First-principles data

At the r2SCAN meta-GGA level, HoPtGe in Pnma shows a resistivity × MFP, worst axis of 26.4 ×10⁻¹⁶ Ω m². According to r2SCAN+SOC, Rb2LiGaAs2 in Ibam has an electronic band gap at the r2SCAN+SOC level of 1.44 eV.